Simulation summary

formula  space group  case  theory  remark  result
reaction Ru(EtCp)(dmpd)(g) + 25 H2O(g) → Ru(s) + 11 CO2(g) + 3 CO(g) + 35 H2(g)  -  dmpd: 2,4-dimethylpentadienyl  CCSD(T) with measured sublimation enthalpies  -  298 K reaction enthalpy 13.73 eV
Zn solute at the Σ = 7 (111) twist boundary in face-centred cubic Cu  -  taking the place of copper atoms, 2.58 solute atoms per square nanometre  r²SCAN + Landauer transport  this method missed its lab check on pure metals' clean boundaries; the solute changed the boundary's structure; may not be converged  segregation-induced change in GB specific resistance 0 fΩ m²; resistance–area product (RA) 0.104 fΩ m²; mean electron reflection probability 10.4 %; specific Landauer conductance (per unit area) 1.000 ×10¹⁵ S/m²
reconstructed a-InGaZnO4 surface with OH, where Br has displaced OH at 3.4 per square nanometre  -  recoil ejection of Zn from the surface, one trajectory following a 13.34 eV push of Zn directly away from the surface along its normal, 3 Zn-O and 1 Zn-Br bonds holding it, 1.80 Å beneath the uppermost atom, 1.16 nm² cell at 0 K  r²SCAN molecular dynamics  a learned potential made the glass  height gained by the zinc atom after 8.54 fs 0.53 Å; height gained by the zinc atom after 17.52 fs 1.06 Å; height gained by the zinc atom after 26.52 fs 1.54 Å; height gained by the zinc atom after 37.02 fs 2.06 Å; height gained by the zinc atom after 47.52 fs 2.54 Å; height gained by the zinc atom after 59.52 fs 3.05 Å
Zn2SnO4  P4122  interstitial Pd, in the growth that favours it most, with chemical potentials relative to the elements of 0 eV for Pd  r²SCAN with HSE06 band edges  a lower state may be missing; an unsure finite-size correction; not checked against measurements  formation energy in the +4 charge state with the Fermi level at the valence band maximum -2.83 eV; formation energy in the +3 charge state with the Fermi level at the valence band maximum -2.03 eV
C_3≡C• near the diamond(111) interface with SiO2  -  0.7 Å into the diamond from interface 2, total charge 0, reaction: C• + H2 → C-H + H  HSE06 + transition-state theory with a kT/h prefactor  one path at one site in one model; not checked against measurements  log10 k_f (k_f in s⁻¹, ZPE-corrected) at 125 °C 7.7; log10 k_f (k_f in s⁻¹, ZPE-corrected) at 400 °C 10.1; decadic logarithm of the ZPVE-corrected rate constant of the reverse reaction in s⁻¹ at 125 °C 7.1; decadic logarithm of the ZPVE-corrected rate constant of the reverse reaction in s⁻¹ at 400 °C 9.7
Si0.5Ge0.5(100) bearing OH at the Si end and H at the Ge end of each dimer, zigzagging along the dimer row  -  band of the skeletal bend at Si bonded to three C and O (mixed with the motion of the slab's own bonds; one mode per cell) at the reacting site after the step O-H* + SiMe3(NMe2) → O-SiMe3* + HNMe2, cell area 1.2 nm²  r²SCAN+rVV10  one random arrangement of the alloy; the product may have lower forms  band position (harmonic approximation) 304 cm-1; harmonic frequency of the deuterated isotopologue (D replacing H) 280 cm-1
a-In–Ga–Zn–O with cation ratio In:Ga:Zn = 1:4:1  -  O atom (bonded to 3 Ga; 3.58 Å from the defect) at interstitial H (charge +1; as a hydroxyl; nearest metals Ga at 2.4 Å, Ga at 2.4 Å, Ga at 2.7 Å, In at 3.1 Å and Ga at 3.1 Å)  HSE06 on r²SCAN geometries  such values missed their lab check; a learned potential made the glass  ¹⁷O C_Q 6.23 MHz
indium gallium oxide (amorphous, 1 In per 1 Ga)  -  H atom (neighbours Ga at 1.71 Å (which has 4 O), Ga at 2.00 Å (4 O); nearest O at 2.36 and 2.58 Å) at interstitial H (charge -1; as H on metal; nearest metals Ga at 1.7 Å, Ga at 2.0 Å, In at 3.1 Å, In at 3.1 Å and In at 3.3 Å)  LAK on r²SCAN geometries  such values missed their lab check, which had only other elements; a learned potential made the glass; usually not the lowest form at this charge  C_Q (e²qQ/h) of ²H 0.041 MHz; EFG asymmetry parameter η 0.56
hydroxylated (-111) surface of monoclinic HfO2 with 2.3 terminal OH/nm² and 2.3 bridging OH/nm²  -  band of the symmetric C-H stretch of CH2 bonded to C and Si (one mode per cell) at the reacting site after the step O-H* + Si(nPr)Cl3 → O-Si(nPr)Cl2* + HCl, cell area 1.3 nm²  r²SCAN+rVV10  such values missed their lab check in r2SCAN+rVV10; the product may have lower forms  band position (harmonic approximation) 2997 cm-1; Morse-corrected vibrational frequency 2866 cm-1; harmonic frequency of the deuterated isotopologue (D replacing H) 2178 cm-1
amorphous Si3N4 surface with 4.3 F/nm² and 4.3 NH/nm²  -  etch step (*N)SiF3 + CH3F(g) → *N(CH3) + SiF4(g) (CH3F breaking the last Si-N back bond; once the site has reacted with 2 HF), surface Si with pre-reaction bonds to F of 1.57, 1.58 and 1.58 Å and to N of 1.67 Å, of which the 1.67 Å one breaks, lateral cell area 1.16 nm²  RPBE//r²SCAN+rVV10  r2SCAN+rVV10 missed its lab check on barriers; its edge-sharing tetrahedra may be unusually reactive; one patch of a glass that a learned potential made; one site of one small amorphous model; the surface is metastable, as it has a lower form  energy barrier from the adsorbed reactants to the transition state 2.96 eV; transition-state energy relative to the separated reactants 2.97 eV; ΔE‡_rev (adsorbed products → TS) 3.68 eV
a-In–Ga–Zn–O with cation ratio In:Ga:Zn = 1:1:4  -  Zn atom (bonded to 4 O; 3.36 Å from the defect) at an O vacancy (charge 0; the missing O was bonded to 1 Ga and 2 Zn; nearest metals Ga at 1.5 Å, Zn at 1.7 Å, Zn at 2.2 Å, Zn at 3.1 Å and Zn at 3.2 Å)  LAK on r²SCAN geometries  such values missed their lab check; a learned potential made the glass  electric quadrupole interaction constant C_Q(⁶⁷Zn) 13.3 MHz
rhombohedral lead zirconium titanium oxide (Pb2ZrTiO6)  #160  Fe in an interstitial position  DFT (r2SCAN)  -  minimum Fe–O interatomic distance in charge state +5 1.79 Å; minimum Fe–O interatomic distance in charge state +4 1.80 Å; minimum Fe–O interatomic distance in charge state +3 1.82 Å; minimum Fe–O interatomic distance in charge state 0 1.97 Å